DFT results

When orthorhombic HfZr2Ru3Fe3Si3 [Imm2, #44] is calculated with GGA-PBEsol (remark: doubtful: the gap is so narrow that the bands may be inverted), the electron effective mass is 0.43 m_e.
When half-Heusler TiIrAs is calculated with LDA, the electron effective mass is 0.57 m_e.
When CsRbK2OI2 [I4mm] is calculated with HSE, the electron effective mass is 0.36 m_e.
When monoclinic CsRbOsO2F4 [Cm, #8] is calculated with LDA, the electron effective mass is 3.50 m_e.
We ran vdW-DF2 on Ge5S2Se3 [I4/mmm] and found that its electron effective mass is 0.20 m_e.
We ran LDA on rhombohedral ordered Cd0.5Hg0.25Zn0.25S [R3m, #160] and found that its electron effective mass is 0.09 m_e.
We ran HSE on tetragonal Ag2ZnSiO4 [I-4, #82] and found that its electron effective mass is 0.35 m_e.
We ran HSE on tetragonal AgAsN2 [I-42d, #122] and found that its electron effective mass is 0.23 m_e.
We ran r²SCAN on tetragonal Cu2GaBS4 [I-4, #82] (remark: doubtful) and found that its electron effective mass is 0.38 m_e.
We ran vdW-DF3-opt2 on orthorhombic Ag2CdHfS2Te2 [Fmm2, #42] (remark: doubtful) and found that its electron effective mass is 0.67 m_e.
When rhombohedral RaB2H6 [R3m, #160] is calculated with r²SCAN, the electron effective mass is 0.89 m_e.
We ran GGA-PBEsol on FrCs3Pt2H4 [Amm2] and found that its electron effective mass is 0.58 m_e.